SrAu2S4 [I41/a] by r²SCAN → field gradient Vzz (Sr) 0.91 ×10²¹ V/m², field gradient's asymmetry (Sr) 0.00, quadrupole coupling size (Sr) 6.67 MHz, highest NQR line (Sr) 1.11 MHz, field gradient Vzz (S) -17.6 ×10²¹ V/m², field gradient's asymmetry (S) 0.72
MoPd5Pt2 [Pbam] by r²SCAN → field gradient Vzz (Mo) 4.42 ×10²¹ V/m², field gradient's asymmetry (Mo) 0.17, quadrupole coupling size (Mo) 2.35 MHz, highest NQR line (Mo) 0.701 MHz
Rb3CdF6 [P21/c] by r²SCAN → field gradient Vzz (Cd) -0.96 ×10²¹ V/m², field gradient's asymmetry (Cd) 0.58
CsTlSeO4 [I-4] by r²SCAN+rVV10 → field gradient Vzz (Se) 0.51 ×10²¹ V/m², field gradient's asymmetry (Se) 0.00, field gradient Vzz (O) 16.9 ×10²¹ V/m², field gradient's asymmetry (O) 0.00, quadrupole coupling size (O) 10.5 MHz, highest NQR line (O) 3.14 MHz
ordered K1.5Na0.5Po [Ibam] by r²SCAN+rVV10 → field gradient Vzz (Na) -0.37 ×10²¹ V/m², field gradient's asymmetry (Na) 0.86, quadrupole coupling size (Na) 0.938 MHz, highest NQR line (Na) 0.523 MHz, field gradient Vzz (Po) 14.3 ×10²¹ V/m², field gradient's asymmetry (Po) 0.60
Cs2K3CuSb2 [R-3m] by r²SCAN+rVV10 → field gradient Vzz (Cs) 6.43 ×10²¹ V/m², field gradient's asymmetry (Cs) 0.00, quadrupole coupling size (Cs) 0.533 MHz, highest NQR line (Cs) 0.114 MHz, field gradient Vzz (Cu) -9.41 ×10²¹ V/m², field gradient's asymmetry (Cu) 0.00
BaFePoO6 [C2] by r²SCAN+U → field gradient Vzz (Po) 15.9 ×10²¹ V/m², field gradient's asymmetry (Po) 0.91
MgRh2Cu [P4/mmm] by r²SCAN → field gradient Vzz (Cu) 0.02 ×10²¹ V/m²
MgInAlF6 [P312] by r²SCAN → field gradient Vzz (Mg) 0.77 ×10²¹ V/m², field gradient's asymmetry (Mg) 0.00, quadrupole coupling size (Mg) 3.72 MHz, highest NQR line (Mg) 1.12 MHz, field gradient Vzz (In) -3.16 ×10²¹ V/m², field gradient's asymmetry (In) 0.00
ZrSnSb [P4/nmm] by r²SCAN → field gradient Vzz (Zr) -1.51 ×10²¹ V/m², field gradient's asymmetry (Zr) 0.00, quadrupole coupling size (Zr) 6.43 MHz, highest NQR line (Zr) 1.93 MHz, field gradient Vzz (Sn) -19.7 ×10²¹ V/m², field gradient's asymmetry (Sn) 0.00
Sc2At2Cl [C2/m] by r²SCAN+rVV10 → field gradient Vzz (Cl) -2.69 ×10²¹ V/m², field gradient's asymmetry (Cl) 0.44, quadrupole coupling size (Cl) 5.31 MHz, highest NQR line (Cl) 2.74 MHz
Pd2Au3Sn8 [P2/m] by r²SCAN → field gradient Vzz (Pd) -4.70 ×10²¹ V/m², field gradient's asymmetry (Pd) 0.85, quadrupole coupling size (Pd) 75.0 MHz, highest NQR line (Pd) 20.3 MHz
Cs2KNpO5 [Immm] by r²SCAN → field gradient Vzz (Cs) -16.9 ×10²¹ V/m², field gradient's asymmetry (Cs) 0.01, quadrupole coupling size (Cs) 1.40 MHz, highest NQR line (Cs) 0.300 MHz, field gradient Vzz (K) 2.69 ×10²¹ V/m², field gradient's asymmetry (K) 0.05
Sr2MgAu3Ge4 [P-4m2] by r²SCAN → field gradient Vzz (Sr) 3.36 ×10²¹ V/m², field gradient's asymmetry (Sr) 0.09, quadrupole coupling size (Sr) 24.7 MHz, highest NQR line (Sr) 4.12 MHz, field gradient Vzz (Mg) -0.80 ×10²¹ V/m², field gradient's asymmetry (Mg) 0.00
Sc3ZnO [Cmcm] by r²SCAN → field gradient Vzz (Zn) 5.85 ×10²¹ V/m², field gradient's asymmetry (Zn) 0.31, quadrupole coupling size (Zn) 17.3 MHz, highest NQR line (Zn) 5.09 MHz, field gradient Vzz (O) 1.02 ×10²¹ V/m², field gradient's asymmetry (O) 0.16
LaMg7 [P-6m2] by r²SCAN → field gradient Vzz (La) 3.63 ×10²¹ V/m², field gradient's asymmetry (La) 0.00, quadrupole coupling size (La) 18.1 MHz, highest NQR line (La) 3.87 MHz